A C atom (bonded to 3 H and N; one of 4 alike) of intact adsorbed SiMe2(NMe2)2 on clean MgO(100) (adsorbate coverage of 0.71 per nm²) was studied in r²SCAN ΔSCF on r²SCAN+rVV10 geometries (remark: not checked against measurements), where its C 1s BE shift referenced to C attached to 3 H and one N in BDMADMS vapor equals -0.36 eV, its C 1s core-electron binding-energy shift excluding final-state effects, relative to C coordinated by 3 H and N in gas-phase SiMe₂(NMe₂)₂ equals 0.69 eV and its C 1s core-level shift due to final-state relaxation (reference: carbon attached to 3 H and one N in an isolated SiMe2(NMe2)2 molecule) equals -1.05 eV.
Ru-doped 2H-WS2 (P63/mmc) with 4.17% of W sites substituted (7.7×10²⁰ cm⁻³) (bulk, neutral dopants in a periodic supercell, pristine r2SCAN+rVV10 lattice constants, C2v site symmetry, SOC neglected) was studied in r²SCAN on r²SCAN+rVV10 geometries (remark: not checked against measurements; another form is close in energy, and other methods may prefer it; the valence band edge is ill-defined), where its calculated mean energy of the second-lowest impurity band in the gap relative to the VBM equals 0.97 eV, its calculated minimum energy of the second-lowest defect band within the gap, measured from the valence-band edge equals 0.79 eV, its calculated top of the second-lowest impurity band in the gap above the valence band edge equals 1.05 eV, its occupation of the second in-gap impurity band counted up from the lowest equals 0.0 %, its Ru weight of the second-lowest in-gap impurity band equals 26 % and its Ru-neighbor weight of the next-to-lowest impurity band in the gap equals 14 %.
Within r²SCAN + a Boltzmann size-effect model, LuCu2 (Imma) ((010) top surface, current in that plane and perpendicular to [100], single crystal with fully diffuse surfaces) (remark: not checked against measurements; its bulk resistivity comes from a calculation that missed its lab check) is found to have a line resistivity at 295 K (5 nm CD, aspect ratio 1) of 62.8 micro-ohm cm, a line resistivity at 295 K (10 nm CD, aspect ratio 1) of 44.1 micro-ohm cm and a line resistivity at 295 K (20 nm CD, aspect ratio 1) of 34.7 micro-ohm cm.
Within r²SCAN, interstitially incorporated Ni in amorphous Ni55W45 (relaxed from the largest voids, site-averaged) (remark: a learned potential made the glass) is found to have a q_Bader(Ni) at the lowest-barrier saddle point of -0.41 e, a Bader volume of Ni at the transition state of the easiest hop of 11.8 Å3, a magnetic moment of Ni at the saddle point of the jump with the lowest migration barrier of 0 μB and a nearest-neighbor distance of Ni at the saddle point of the lowest-barrier hop of 2.21 Å.
interstitially incorporated Zn in amorphous SrTiO3 (charge state 0, averaged over the lowest-energy site in each cell) was studied in r²SCAN (remark: a learned potential made the glass), where its Bader charge of Zn equals 0.14 e and its N↑ − N↓ equals 0.0 μB.
Within RPBE at r²SCAN's lattice, an interstitial C atom (C(i)) in ZB GaAs (charge +1, C2v symmetry, local vibrational mode: the highest of 2, mainly a stretch of Ga-C) is found to have an ω_harm (64-site cell, 1 k-point) of 730 1/cm.
Within r²SCAN with HSE06 band edges, an interstitial Si atom (Si(i)) in sphalerite (ZnS) (μi = μi(pure element) for every species) (remark: a lower state may be missing; the guest may have taken a host atom's site; not checked against measurements) is found to have an E_form (EF at midgap) of 4.51 eV and a defect charge state q (EF at midgap) of 2 e.
Ge on Si's site next to interstitial H in 4H-SiC (P63mc) (on the quasi-cubic site of Si, net spin 1 μB at charge 0 and 0 μB at charge -1) was studied in HISS (remark: one charge is never the lowest (negative U); the pair isn't bound at some charges; this method missed its lab check), where its (-/0) defect level above the top of the valence band equals 1.49 eV and its (-/0) defect level below the bottom of the conduction band equals 2.19 eV.
the aqueous cleavage of the Si-Si bond of SiHF-Si on an edge of a ten-atom cage cut from silicon and capped with H, as on a (100) face (a cluster model of silicon) by acid hydrolysis with H3O⁺ (3 additional explicit water molecules, 1 M etchant, associative mechanism) was studied in LC-ωPBE-D3(BJ)/SMD//B3LYP-D4 (remark: this method missed its lab check; probably too high, as the hydronium must stay beside the bond), where its Gibbs energy change ΔG for forming the prereaction complex from the separated reactants at 25 °C equals 36.1 kJ/mol, its ΔG‡(TS1) relative to separated reactants (Si–O formation + 2 H transfers, 25 °C) equals 134.3 kJ/mol, its ΔG(INT) vs. separated reactants (adduct, 25 °C) equals 125.8 kJ/mol, its ΔG(25 °C) for separated reactants → TS2 (2 H transfers accompanying Si–Si cleavage) equals 168.7 kJ/mol and its product-complex free energy at 25 °C, referenced to the free reactants equals -20.8 kJ/mol.
Within r²SCAN+rVV10, a 5-atom In cluster on α-cristobalite SiO2(101) with 2.4 OSiMe3 and 2.4 OH per nm² (lowest form found, unreacted with the surface) (remark: this method missed its lab check; an atom lies within the surface; may include a change of the surface itself; includes the cost of raising sunken adatoms to the surface; rests on an intact structure that is metastable against reacting with the surface) is found to have a binding energy per atom relative to isolated adatoms (positive = bound) of 0.91 eV and a dissociation energy for loss of one atom as an isolated adatom of 1.43 eV.
layer of H adatoms on the (100) surface of Ir (slab area 1.19 × 10⁻¹⁴ cm² per cell) was studied in rev-vdW-DF2, where its mean reaction energy per adsorbate for forming the adlayer from H2(g), at 0.8 nm⁻² equals -0.64 eV, its mean reaction energy per adsorbate for forming the adlayer from H2(g), at 2.5 nm⁻² equals -0.65 eV, its mean reaction energy per adsorbate for forming the adlayer from H2(g), at 5.0 nm⁻² equals -0.66 eV, its mean reaction energy per adsorbate for forming the adlayer from H2(g), at 7.6 nm⁻² equals -0.67 eV, its mean reaction energy per adsorbate for forming the adlayer from H2(g), at 10.1 nm⁻² equals -0.67 eV and its mean reaction energy per adsorbate for forming the adlayer from H2(g), at 13.4 nm⁻² equals -0.68 eV.
An unsupported (010) film with a thickness of 0.99 nm, made of orthorhombic ZrSi2 (Cmcm) (6-atomic-layer slab, Si-terminated on both sides, unrelaxed spacing of 2.14 Å to the subsurface Zr layer) was studied in PBEsol on rescaled r²SCAN geometries (remark: this method missed its lab check on elements' work functions), where its Φ equals 5.31 eV.